{"compound": "gas-phase reaction WCl5Br → WCl5 + Br", "method": "a collision-limit estimate on CCSD(T)//PBE0-D3(BJ)", "remark": "not checked against measurements; spin-orbit coupling is treated only roughly", "log₁₀ of the upper-bound high-pressure-limit rate coefficient in s⁻¹ at 200 °C": 2.2, "log₁₀ of the upper-bound high-pressure-limit rate coefficient in s⁻¹ at 300 °C": 4.7, "log₁₀ of the upper-bound high-pressure-limit rate coefficient in s⁻¹ at 400 °C": 6.5}
{"compound": "M-phase (P21/c) ZrO₂ (010) film with 6 layers of metal ions and vacuum on both sides", "system": "after adsorption of 4 H₂O per 27 Å² on each of the two surfaces", "method": "LDA on r2SCAN+rVV10 geometries", "remark": "the same calculation in r2SCAN+rVV10 missed its lab check", "specific surface energy (mean of both faces, relative to the crystal and free H2O at 0 K) [J m⁻²]": -1.8, "adsorption energy per H₂O relative to the bare film (negative if favorable) [eV]": -1.408}
{"compound": "InGaZnO4", "space_group": "P2/m", "system": "Li on Zn's site, Ga and Zn ordered in rows, charge +1, spin 1, about C1 symmetry, nucleus: Li with 5 O at 1.90 to 2.30 Å, part of the defect, 1.97 Å from the atom with the most spin", "method": "hybrid DFT (HSE06)", "⁷Li Fermi contact coupling A_iso [MHz]": -3.17, "dipolar HFCC A_dip of ⁷Li (A∥ = A_iso + 2A_dip) [MHz]": 1.46, "⁷Li quadrupolar coupling constant CQ [MHz]": -0.14, "spin-up minus spin-down electron count in the atom's Voronoi cell [electrons]": -0.010, "s-orbital spin population in the atom's PAW sphere [electrons]": -0.001, "integrated p spin density inside the atomic PAW sphere [electrons]": -0.002}
{"compound": "a-TiO₂ (4.1 OH/nm²)", "system": "reaction HfCl4 → HfCl3* + Cl*, 1.46 nm² supercell, gas pressure 10 Pa", "method": "transition-state theory on HSE06-D3(BJ)//r2SCAN+rVV10", "remark": "r2SCAN+rVV10 missed its lab check on sticking probabilities; one patch of a glass that a learned potential made", "log10 of the forward rate constant from the adsorbed state (s⁻¹) at 250 °C": 4.7}
{"compound": "monoclinic HfO₂", "system": "B(Hf), energetically preferred configuration in each charge state", "method": "DD-r2SCAN", "remark": "not checked against measurements", "relaxation volume in charge state 0 [Å³]": 2.6}
{"compound": "Si(100)-(2×1), with one OH and one H on each dimer, and every OH on the same side of the row", "system": "O atom (in C5H8O2; bonded to H and C; accepting an H bond from O, donating an H bond to O) of reacted acetylacetone (enol) (inserted into a surface Si-Si bond), coverage 0.85 per nm²", "method": "r2SCAN on r2SCAN+rVV10 geometries", "remark": "other products may be lower", "Bader charge on O in the ground state [e]": -1.25, "Bader charge of O with the core hole (hole charge included) [e]": -0.75, "Bader electrons gained by the adsorbate upon core-hole creation (overestimates the charge transfer)": 0.20}
{"compound": "alpha-Al2O3", "space_group": "R-3c", "system": "Ge on Al's site next to interstitial H, charge +1, spin 1/2, about C1 symmetry, nucleus: O with 3 Al at 1.84 to 1.96 Å and 1 Ge at 1.94 Å, 1.94 Å from the atom with the most spin", "method": "DD-PBE0 on HSE06 geometries", "remark": "this charge is never the stable one", "¹⁷O isotropic hyperfine coupling constant [MHz]": -147, "¹⁷O dipolar hyperfine coupling T (A∥ = a_iso + 2T) [MHz]": -20.8, "e²qQ/h for ¹⁷O [MHz]": 2.94, "spin-up minus spin-down electron count in the atom's Voronoi cell [electrons]": 0.125}
{"compound": "Si-H/NH-terminated β-Si₃N₄(0001) (6.0 and 6.0 nm⁻², respectively)", "system": "reaction Si-H* + aniline → Si-NHPh* + H2, surface cell area 1.50 nm²", "method": "r2SCAN+rVV10", "remark": "not checked against measurements", "ΔE_rxn (separated reactants → adsorbed products) [eV]": -0.72, "overall reaction energy, separated reactants to separated products [eV]": -0.64, "reaction energy for desorption of the gaseous product [eV]": 0.09}